First-principles data

Within r2SCAN, HoHg3(10-10) surface [P63/mmc] (outermost layer 2 Hg, subsurface HoHg) is found to have an azimuthally averaged tensile surface stress of 1.3 N/m.